Computed values

formula	symmetry	system	theory	result
CsRb3Au4O4	Imm2	-	DFT-PBEsol	volume 24.2 Å³ per atom
trigonal Sn<sub>5</sub>Ge<sub>4</sub>Si<sub>3</sub>	P3m1, no. 156	Mn<sub>Si</sub> (next to 3 Ge and 1 Sn), 1/9 substitution	DFT-HSE06	calculated gap between filled and empty levels 0.000 eV; largest spin moment on one atom 4.353 μB
hexagonal BaRh<sub>6</sub>Ge<sub>4</sub>	P-6m2, no. 187	Rh<sub>Ge</sub> (q = 0) (9-fold site), periodic cell with 33 atoms	DFT-r2SCAN	mean outward shift of the defect site's first shell of neighbours -0.009 Å; largest shift of a host atom 0.035 Å
rhombohedral Y<sub>2</sub>VIr<sub>3</sub>	R-3m, no. 166	-	DFT-r2SCAN	lattice constant a 5.568 Å; lattice constant c 11.91 Å; density 12.54 g/cm³; mean distance to the nearest neighbour 2.682 Å; mean distance from Ir to its 12 nearest neighbours 2.899 Å